{"compound": "alpha-quartz SiO2", "space_group": "P3221", "system": "Sn on Si's site next to interstitial F, charge -1", "method": "DFT (r2SCAN)", "q_Bader(O) averaged over 2 atoms 2.1 Å from the defect center [e]": -1.45, "Bader charge of one O atom 2.3 Å from the defect center [e]": -1.47, "Bader charge of one Si atom 2.7 Å from the defect center [e]": 3.21, "Bader charge of one Si atom 3.0 Å from the defect center [e]": 3.22, "net Bader charge of one oxygen atom located 3.0 Å from the center of the defect, for the lower-valued of 2 kinds of site there [e]": -1.62, "partial charge q from Bader analysis of one O atom 3.0 Å away from the defect center, the higher in signed value of 2 types there [e]": -1.47}